Computed values

1. AcNpO5 (Immm): r²SCAN volume 18.1 Å³/atom